Computed values

Compound & Case & Functional & Zr-F distance (bond that the reaction breaks) [Å] & Zr-F Mayer bond order (bond that the reaction breaks) & H-N distance (bond that the reaction breaks) [Å] & H-N Mayer bond order (bond that the reaction breaks) & Zr-N distance (bond that the reaction forms) [Å] & Zr-N Mayer bond order (bond that the reaction forms) \\
\hline
the reactant complex of the gas-phase protolysis ZrF4 + HN(CH3)2 → Zr(N(CH3)2)F3 + HF & singlet & ωB97X-D3(BJ) & 1.93 & 0.86 & 1.02 & 0.95 & 2.42 & 0.32 \\